Calculated properties

Calculations on tetragonal AlPtCoMn (space group P4/nmm) with r²SCAN yield a net magnetization of 1.3 μB per atom.
Calculations on rhombohedral EuNaS2 (space group R-3m) with r2SCAN+rVV10 (remark: the magnetic order is undecided) yield a net magnetization of 1.5 μB per atom.
With PBE, we obtain for tetragonal YSbF8 (space group P42/mmc) a net magnetization of 0.0 μB per atom.
Calculations on Li2CaMgC4N2 (space group Cm) with r²SCAN yield a net magnetization of 0.0 μB per atom.
Calculations on Ca2La2Sn3 (space group I213) with r²SCAN yield a net magnetization of 0.0 μB per atom.
With r²SCAN, we obtain for monoclinic iron monosilicide (space group P21/c) a net magnetization of 0.0 μB per atom. As measured, FeSi (phase not stated) has a saturation moment per atom of 0.1 μB (5 K, disordered alloy, per Fe atom, magnetisation measurements).
Calculations on cubic ReFeLa2N6 (space group Fm-3m) with r²SCAN yield a net magnetization of 0.3 μB per atom.
With PBE, we obtain for Cs6Pd2Pt (space group P-3m1) a net magnetization of 0.0 μB per atom.
Calculations on monoclinic BaCsAsP6 (space group P21) with PBEsol yield a net magnetization of 0.0 μB per atom.
Calculations on tetragonal Ti2CsF7 (space group P4/mmm) with r2SCAN+U yield a net magnetization of 0.0 μB per atom.
With r²SCAN, we obtain for hexagonal VRbI3 (space group P63/mmc) a net magnetization of 0.0 μB per atom.
With r²SCAN, we obtain for tetragonal diniobium nitride (space group I41/amd) a net magnetization of 0.0 μB per atom.
With r²SCAN, we obtain for monoclinic Mn5O8 (space group C2/m) a net magnetization of 0.0 μB per atom.
With r²SCAN, we obtain for rhombohedral GaIr3Sr2 (space group R-3m) a net magnetization of 0.0 μB per atom.
With r2SCAN+U, we obtain for LiMnFeO3 (space group C2221) a net magnetization of 0.0 μB per atom.
With r²SCAN, we obtain for MgW3N6 (space group P63/mmc) a net magnetization of 0.0 μB per atom.
With r²SCAN, we obtain for trigonal EuLi2SiO4 (space group P3121) a net magnetization of 0.9 μB per atom.
Calculations on hexagonal ZnMg3S4 (space group P63mc) with r2SCANh yield a net magnetization of 0.0 μB per atom.
Calculations on Y2Be4O7 (space group P-4) with r²SCAN yield a net magnetization of 0.0 μB per atom.
With r2SCAN+U, we obtain for tetragonal CrRbCl3 (space group I4/mcm) a net magnetization of 0.8 μB per atom.
Calculations on rhombohedral potassium magnesium carbonate (space group R-3m) with PBE0 yield a net magnetization of 0.0 μB per atom.
With r²SCAN, we obtain for monoclinic CsSb2F7 (space group C2/m) a net magnetization of 0.0 μB per atom.
Calculations on Li3LaSb2 (space group P-3m1) with PBE yield a net magnetization of 0.0 μB per atom.
With PBE, we obtain for hieratite (potassium hexafluorosilicate) a net magnetization of 0.0 μB per atom.